Computed values

CCSD(T)//ωB97X-D3(BJ) gives the gas-phase ion-pair formation e⁻ + Te(NH2)(NEtMe) → Te(NEtMe)⁺ + NH2⁻ + e⁻ (remark: not checked against measurements; a ground state's spin is unsure) a minimum energy thermochemically required for the reaction at 0 K of 8.77 eV. B2GP-PLYP-D3(BJ)//ωB97X-D3(BJ) predicts that electron-attachment-induced OH loss from gas-phase TeO2(OH)2 giving TeO2(OH)⁻ (remark: not checked against measurements) has a minimum energy thermochemically required for the reaction at 0 K of -1.30 eV. r2SCAN-D4//ωB97X-D3(BJ) predicts that the gas-phase dissociative ionization e⁻ + SiF3(NMe2) → SiF3 + NMe2⁺ + 2 e⁻ (remark: not checked against measurements; a ground state's spin is unsure; the ion is taken intact, though it has a lower isomer) has a minimum energy thermochemically required for the reaction at 0 K of 12.78 eV. PBE0-D3(BJ)//ωB97X-D3(BJ) predicts that the gas-phase ion-pair formation e⁻ + GeMe3(OtBu) → GeMe2(OtBu)⁺ + CH3⁻ + e⁻ (remark: not checked against measurements) has a minimum energy thermochemically required for the reaction at 0 K of 9.45 eV.